Calculated properties

We ran HSE06 ΔSCF on r²SCAN geometries on an O atom (neighbours Zn at 1.98 Å (which has 4 O), Zn at 2.11 Å (3 O), In at 2.13 Å (6 O), In at 2.16 Å (5 O); 2.82 Å from the defect) at an O vacancy (charge 0; the missing O was bonded to 2 In and 1 Zn; nearest metals Zn at 1.7 Å, In at 1.8 Å, In at 2.3 Å, Ga at 3.2 Å and Ga at 3.2 Å) in amorphous InGaZnO4 (cooled at 270 K/ps) (remark: not checked against measurements; a learned potential made the glass) and found that its O 1s binding energy relative to the average for oxygen in the defect-free film is -0.61 eV.
We ran PBEsol (partly with r²SCAN force constants) + T-matrix and Boltzmann transport on a Pt-for-Si substitution in 4H-SiC (polytype 4H, Si h-site, defect charge -1, spin 2S = 3, no carrier-phonon scattering, orientational average) (remark: the same calculation in r2SCAN missed its lab check on dopants that give free carriers; the defect's scattering is probably a little low; leaves out scattering by the defect's spin or reorientation; from a small supercell, whose images affect the defect strongly) and found that its critical defect concentration for a 10% drop in κ_L at 300 K is 1.6e+18 cm⁻³ and its critical defect concentration for a 50% drop in κ_L at 300 K is 3.1e+19 cm⁻³.
When the gas-phase reaction MoEtCl5 → MoCl5 + Et is calculated with a collision-limit estimate on CCSD(T)//PBE0-D3(BJ) (remark: not checked against measurements), the upper-bound log10 k(p→∞) at 200 °C, with k in s⁻¹ is 12.3.
We ran RPBE//r²SCAN+rVV10 on the etch step (*O)2(*SiH)SiF + HF(g) + H2O(g) → (*O)(*SiH)SiF2 + *OH + H2O(g) (HF breaking the Si-O back bond, with H2O as the proton's relay; O inserted in two of its back bonds) on H-terminated Si(100)-(2×1) (one H per dimer atom) (A_cell = 1.18 nm²) (remark: not checked against measurements) and found that its coadsorption energy E_coads of both reactant molecules (negative = bound) is -0.18 eV, its relative energy of the separated products (separated reactants = 0) is -0.25 eV, its reaction energy from separated reactants to adsorbed products is -0.15 eV and its energy required to desorb the volatile reaction product is -0.10 eV.
We ran PBEsol + Boltzmann transport with a constant mean free path on LaNi4B [P6/mmm] (r2SCAN structure) (remark: not checked against measurements) and found that its three-axis average of the transverse orbital MR at a field-mean free path product of 100 T nm is 2.3 %, its three-axis average of the transverse orbital MR at a field-mean free path product of 1000 T nm is 54 %, its orbital Δρ/ρ (B ∥ I, three-axis average, Bℓ = 100 T nm) is 1.3 % and its orbital Δρ/ρ (B ∥ I, three-axis average, Bℓ = 1000 T nm) is 31 %.
When the vacancy-H pair (V_Ga–H_i) in GaN (charge -1, spin 1/2, about C1 symmetry, nucleus: N with 4 Ga at 1.95 to 1.96 Å, 2.98 Å from the atom with the most spin, the higher in isotropic coupling's size of 2 such) is calculated with DD-PBE0 on HSE06 geometries, the isotropic hyperfine parameter A_iso of ¹⁴N is 4.40 MHz, the ¹⁴N dipolar HFCC A_dip (A∥ = A_iso + 2A_dip) is 2.33 MHz, the e²Qq/h (¹⁴N) is 0.09 MHz and the ∫(ρ↑ − ρ↓) dV over the atom's Voronoi cell is 0.041 electrons.
When a slab model of the orthorhombic Pca21 HfO2 (101) surface (free-standing, 8 cation layers) (bulk P along [001], 1 surface oxygen per face per 36 Å² cell replaced, each by 2 fluorine atoms) is calculated with HSE06 on r²SCAN+rVV10 geometries (remark: not checked against measurements; includes the effect of the field from its faces' net charge; it may have no barrier to the lower form; only metastable), the area-normalized excess energy ΔE/2A (average of both faces, relative to the crystal and free HF and H2O at 0 K) is 0.496 J/m2, the excess energy over the bulk monoclinic (P21/c) polymorph and free HF and H2O molecules at 0 K is 213.2 meV per cation and the ΔE per O → 2 F exchange vs. the bare slab (HF in, H2O out, negative if favorable) is -3.243 eV.
We ran a collision-limit estimate on r²SCAN-D4//PBE0-D3(BJ) on the gas-phase reaction NbF4(OiPr) → NbF4 + OiPr (remark: not checked against measurements) and found that its upper-bound log10 k(p→∞) at 200 °C, with k in s⁻¹ is -24.3, its upper-bound log10 k(p→∞) at 300 °C, with k in s⁻¹ is -16.7 and its upper-bound log10 k(p→∞) at 400 °C, with k in s⁻¹ is -11.4.
When O_i in a-In-Ga-Zn-O (In:Ga:Zn = 2:1:2) (site with a peroxide configuration at q = 0, O–Ga and O–In bonds of 2.05 and 2.24 Å on one O and 1.91 and 2.21 Å on the other, respectively) is calculated with DD-PBE0 (remark: a learned potential made the glass; not checked against measurements, and a related check on crystals missed; a single hole may be bound too weakly; one site in one model), the transition level ε(0/-) measured down from the CBM is 0.84 eV, the transition level ε(-/2-) measured down from the CBM is 1.31 eV, the transition level ε(0/-) measured from the VBM is 2.38 eV and the transition level ε(-/2-) measured from the VBM is 1.92 eV.
We ran transition-state theory on rev-vdW-DF2//r²SCAN+rVV10 on trimethylaluminium adsorbed on clean Co(0001) surface (surface cell area 0.84 nm², p = 10 Pa) (remark: this method missed its lab check on desorption; a lower, reacted state exists; the adsorbed molecule has a nearly broken bond) and found that its log10 of the equilibrium fractional coverage of the molecular (non-dissociated) precursor state at 250 °C, ignoring its reactions is -1.0.
We ran rev-vdW-DF2 on the CHCHCCCH* fragmentation step giving CHCHC* + CHC* on a NiSi(111) slab with an Ni/Si mixed termination (remark: not checked against measurements) and found that its reaction energy with each species adsorbed separately is 0.48 eV.
When Ti(NMe2)4 adsorbed on θ-TaN(0001), with a full layer of NH in the places of the next N (coverage 1.12 per nm², intact) is calculated with r²SCAN+rVV10 (remark: not checked against measurements; an idealized termination), the E_ad (negative values indicate attraction to the surface) is -0.89 eV.
When a freestanding (100)-oriented film of rocksalt MgO (Fm-3m, 6 cation layers thick) (clean surface) is calculated with one-shot HSE06 on r²SCAN+rVV10 orbitals and geometries (remark: not checked against measurements; the k-mesh can miss a band edge), the VBM depth below the mean vacuum level of the two faces is 6.25 eV, the χ (mean of both faces) is 1.17 eV and the calculated band-gap energy (counting any surface states) is 5.08 eV.
We ran DD-PBE0 on HSE06 geometries on the Ge-N pair (Ge_Si–N_O) in alpha-quartz SiO2 (charge 0, spin 1/2, about C1 symmetry, nucleus: O with 2 Si at 1.60 to 1.61 Å, 2.66 Å from the atom with the most spin) and found that its ¹⁷O A_iso is -3.00 MHz, its ¹⁷O anisotropic hfi parameter (A∥ − a)/2 is -1.17 MHz, its oxygen-17 quadrupole coupling constant (QCC) is -5.38 MHz and its ∫(ρ↑ − ρ↓) dV over the atom's Voronoi cell is 0.005 electrons.
When HBr on Ir(111) precovered with 0.25 ML O in fcc sites, (2×2) cell (non-dissociative adsorption, θ = 0.98 nm⁻²) is calculated with r²SCAN+rVV10 (remark: at best metastable, as a reacted form is lower in r2SCAN+rVV10), the Bader charge on the adsorbate (net, positive for electron loss) is 0.19 e and the adsorption-induced work function change is -0.54 eV.
We ran r2SCAN meta-GGA on an O atom (bonded to 3 In and 1 Ga; 3.90 Å from the defect) at an O vacancy holding two H (charge +2; as one H on metal and a hydroxyl; the missing O was bonded to 3 In and 1 Zn; nearest metals In at 1.9 Å, In at 2.3 Å, Zn at 2.6 Å, In at 2.8 Å and In at 3.4 Å) in amorphous In-Ga-Zn oxide (In:Ga:Zn = 10:1:1) (remark: not checked against measurements; a learned potential made the glass; without the cell's charged background, about 0.2 eV higher per unit of positive charge; with the core hole its sign may differ) and found that its O 1s binding energy shift without final-state effects, relative to the O average in the defect-free film is 0.09 eV and its O 1s binding energy shift in the initial-state approximation, relative to the same atom without the defect is -0.07 eV.
We ran PBEsol (partly with r²SCAN force constants) + T-matrix and Boltzmann transport on B on As's site in zinc-blende AlAs [F-43m] (charge -2, no free-carrier scattering) (remark: the same calculation in r2SCAN missed its lab check on dopants that give free carriers; the defect's scattering is probably a little low) and found that its κ_lat(300 K) at a defect concentration of 1×10¹⁷ cm⁻³ is 70.5 W m-1 K-1, its lattice component of the thermal conductivity at 300 K with 1 × 10¹⁸ defects per cm³ is 69.7 W m-1 K-1, its phonon contribution to the thermal conductivity at 300 K with 1 × 10¹⁹ defects per cm³ is 63.5 W m-1 K-1, its lattice thermal conductivity at 300 K for a defect concentration of 1 × 10²⁰ cm⁻³ is 41.1 W m-1 K-1 and its lattice part of the thermal conductivity at 300 K with 1 × 10²¹ defects per cm³ is 16.2 W m-1 K-1.
When a shorted FeCAP made of (111)-oriented Pca21 Hf0.5Zr0.5O2 and Ru(0001) electrodes (6 cation planes thick, ordered alloy, hcp Ru strained to fit the film, abrupt single-domain model, polarization counted from cubic fluorite, polarized from bottom to top, with one O vacancy just above cation plane 4 from the bottom (by its place in the cubic fluorite), on a site that is threefold in the bulk, one per 45 Å², neutral cell) is calculated with r²SCAN+rVV10 (remark: not checked against measurements), the post-relaxation distance from the vacant lattice site to the closest Zr is 2.08 Å, the post-relaxation distance from the vacant lattice site to the closest O is 2.39 Å and the post-relaxation distance from the vacant lattice site to the closest Hf is 2.21 Å.
We ran r²SCAN+rVV10//rev-vdW-DF2 on PH2/RuAl(100) (Al-terminated) (remark: the same calculation in rev-vdW-DF2 missed its lab check) and found that its formation energy ΔE_f with respect to gaseous PH3 and H2 is -0.99 eV.
We ran r²SCAN+rVV10 on the reaction Mg* + 2 F* + Hhfac(g) → Mg vacancy + MgF(hfac)(g) + HF(g) at a top Mg atom (originally bonded to 5 F) on MgF2(110) surface (1.58 nm² slab cell) (remark: this method missed its lab check on which materials etch) and found that its overall ΔE per removed atom is 5.29 eV.
We ran r²SCAN+rVV10 on the 180° domain wall on (100) in tetragonal PbTi0.583Zr0.417O3 (one random arrangement of 180 sites) and found that its Pb mean bond length (domain interior) is 2.722 Å, its Ti mean bond length (domain interior) is 1.966 Å, its Zr mean bond length (domain interior) is 2.102 Å, its mean Pb bond length at the domain wall is 2.811 Å, its mean Ti bond length at the domain wall is 1.992 Å and its mean Zr bond length at the domain wall is 2.103 Å.
When the gas-phase reaction IrCp(CO)(CNMe) → IrCp(CNMe) + CO (CNMe: methyl isocyanide) is calculated with a collision-limit estimate on ωB97M-V//PBE0-D3(BJ) (remark: not checked against measurements; a ground state's spin is unsure), the upper-bound log10 k(p→∞) at 200 °C, with k in s⁻¹ is -10.9, the upper-bound log10 k(p→∞) at 300 °C, with k in s⁻¹ is -5.6 and the upper-bound log10 k(p→∞) at 400 °C, with k in s⁻¹ is -2.0.
When atomic H adsorbed on Ru(0001) precovered with 2.0 tmm per nm² (1.02 nm² cell, tmm: trimethylenemethane) is calculated with RPBE//rev-vdW-DF2 (remark: the same calculation in rev-vdW-DF2 missed its lab check on clean surfaces), the formation energy with H2(g) as the reference state is -0.46 eV and the ΔΔE_ads vs. clean surface (positive = weaker binding) is 0.01 eV.
We ran r²SCAN+rVV10 on rescaled rev-vdW-DF2 geometries on one Ta atom filling a single Sc vacancy 2.6 Å beneath the Al/Sc-terminated (111) facet of Al3Sc (remark: the same calculation in rev-vdW-DF2 missed its lab check on pure metals) and found that its substitutional formation energy E_form (Ta supplied by solid tantalum, Sc removed to solid scandium) is 0.69 eV and its segregation energy ΔE_seg referenced to a like site 4.9 Å beneath the surface (negative values favour this site) is -0.18 eV.
We ran B2GP-PLYP-D3(BJ)//ωB97X-D3(BJ) on the gas-phase dissociation Ta(NtBu)(NEt2)3 → Ta(NEt2)3 + NtBu (remark: not checked against measurements) and found that its bond dissociation energy at 0 K is 6.53 eV.
When the gas-phase reaction Rh(MeCp)(cod) → Rh(cod) + MeCp (cod: 1,5-cyclooctadiene) is calculated with CCSD(T)//PBE0-D3(BJ) (remark: not checked against measurements), the bond dissociation energy at 298 K (as an enthalpy) is 413.6 kJ/mol.
We ran RPBE on H2S/TiC(100), clean surface (non-dissociative adsorption, θ = 0.82 nm⁻²) (remark: at best metastable, as a reacted form is lower in r2SCAN+rVV10) and found that its length of the shortest adsorbate-to-surface S-Ti bond is 2.92 Å.
When [MnCl(H2O)5]⁺ in aqueous solution (total spin 5/2 in an octahedral environment) is calculated with B3LYP-D4/C-PCM with no outer waters, the r(Mn–Cl) is 2.417 Å, the shortest manganese–water bond length is 2.240 Å and the Mn–H2O bond length (max) is 2.262 Å.
We ran r²SCAN+rVV10 on H2 adsorbed on a full inhibitor layer of pyrrole (bound by pyrrole + OH* → C4H4N* + H2O; 2.7 per nm²) on a-Al2O3 slab with 7.2 surface OH per nm² (in-plane cell area 1.11 nm²) (remark: this method missed its lab check on layers' densities and losses; one patch of a glass that a learned potential made; the slab has a lower form) and found that its non-dissociative adsorption energy (negative if bound) is -0.12 eV.
We ran DD-PBE0 on HSE06 geometries on a vacancy of O next to a vacancy of Zn in wurtzite ZnO [P63mc] (charge +1, spin 1/2, about C1 symmetry, nucleus: Zn with 4 O at 1.93 to 2.00 Å, 2.0 Å from the atom with the most spin, the lower in isotropic coupling's size of 2 such) (remark: the isotropic part lacks core polarization) and found that its a_iso(⁶⁷Zn) is -17.7 MHz and its axial component (A∥ − A_iso)/2 of the ⁶⁷Zn hyperfine tensor is -1.72 MHz.
When the reaction O-H* + Ru(EtCp)(NC4H4) → O-Ru(EtCp)* + pyrrole (Ru(EtCp)(NC4H4) = (ethylcyclopentadienyl)(pyrrolyl)ruthenium) on hydroxylated monoclinic ZrO2 (-111) surface with a bridging OH density of 4.5 nm⁻² (in-plane cell area 1.33 nm²) is calculated with HSE06-D3(BJ)//r²SCAN+rVV10 (remark: not checked against measurements), the reaction energy with the products still adsorbed, referenced to the separated reactants is -1.32 eV, the overall energy change of reaction from isolated reactants to isolated products is -0.08 eV, the ΔE_rxn (separated reactants → separated products, surface annealed) is -0.19 eV and the byproduct desorption energy, E_des is 1.24 eV.
When the formation of MoI3 and HI from MoI4 and a free H atom via gas-phase abstraction is calculated with r²SCAN-D4//ωB97X-D3(BJ) (remark: the same calculation in ωB97M-V missed its lab check on activation energies; a lower saddle may exist), the ΔH_act at 298 K (quartet PES, separated reactants as zero) is -58.5 kJ/mol.